InGaZnO4 [P2/m], N on O's site next to a vacancy of Zn, Ga and Zn ordered in rows, charge -2, spin 1/2, on the O site with 2 Ga and 2 Zn at a mean 2.03 Å, about Cs symmetry, nucleus: O with 1 Zn at 2.13 Å and 3 In at 2.14 Å, 2.9 Å from the atom with the most spin by r²SCAN on HSE06 geometries (remark: in a test radical the isotropic part was over 25% off the all-electron value) → isotropic hyperfine parameter a for ¹⁷O -6.53 MHz, ¹⁷O anisotropic HFCC A_aniso (A∥ = A_iso + 2A_aniso) -3.19 MHz
alpha-Al2O3 [R-3c], P on O's site, charge 0, spin 1/2, about C2 symmetry, nucleus: O with 4 Al at 1.81 to 2.12 Å, 2.79 Å from the atom with the most spin, mean of 2 alike by r²SCAN on HSE06 geometries (remark: in a test radical the isotropic part was over 25% off the all-electron value) → isotropic hyperfine parameter a for ¹⁷O -5.98 MHz, ¹⁷O anisotropic HFCC A_aniso (A∥ = A_iso + 2A_aniso) -2.00 MHz